First-principles data

* SnGeSi2O8 (Imm2), +2% biaxial strain in the (010) plane: DFT-LDA mean electron mass 0.29 electron masses
* InGaAlP3 (Cm), at 2 GPa: DFT (PBE) lattice constant a 13.13 Å, lattice constant b 3.956 Å, lattice constant c 5.609 Å, density 3.836 g/cm³, mean distance to the nearest neighbour 2.389 Å, shortest distance from Ga to its first shell of neighbours 2.363 Å
* In2SeS (R3m), +0.75% biaxial strain in the (0001) plane: PBE+D3(BJ) energy relative to the unstrained cell 0.720 meV/atom, mean in-plane stress, positive in tension 0.578 GPa
* YAlB₂N₄ (Pm, No. 6): DFT (PBE) density 3.792 g/cm³, mean distance to the nearest neighbour 1.626 Å, lattice constant a 4.828 Å, lattice constant b 2.821 Å, lattice constant c 6.226 Å, β of the conventional cell 92.10 °
* BaPbTi₂O₆ (Amm2, No. 38): DFT (PBEsol) calculated smallest direct gap 1.768 eV
* Zr₃Sn₃N₈ (R3, No. 146): r2SCAN meta-GGA calculated smallest direct gap 1.589 eV
* SnC (R3m, No. 160): vdW-DF-cx calculated band gap 0.65 eV
* HfGe2SiO8 (Immm): HSE06@PBE calculated band gap 3.77 eV
* BaPbAl4Te8 (P422): PET-MAD-S 1.6 (machine-learned potential) energy of formation -0.82 eV per atom
* Tl₂Na₂PBr (P4mm, No. 99): DFT (PBE) energy of formation -0.45 eV per atom
* InBSeF4 (F-43m): r2SCAN meta-GGA energy of formation -2.09 eV per atom
* CrMoN₂ (P3m1, No. 156), biaxially strained by -1% in the (0001) plane: PET-OMat-S (machine-learned potential) volume 9.0 Å³ per atom